Calculated properties

At the PBEsol ΔSCF on r2SCAN+rVV10 geometries level, a surface Hf atom (bonded to 5 O and N, and to F of the adsorbate; 1.3 Å below the adsorbate-free surface's top heavy atom) beside intact adsorbed SiF4 on amino-functionalized (001) facet of monoclinic-phase HfO2, carrying 3.8 NH2 bridges and 3.8 OH bridges per nm² (adsorption density 0.95 nm⁻²) (remark: its lab check passed, but had no case like this; the surface is metastable, as it has a lower form; its calibration, in a metal, may not carry over; less sure for a transition metal in a compound) shows a Hf 4f7/2 BE (vs. E_vac of the adsorbate-free surface, one-point calibration to experiment) of 20.60 eV.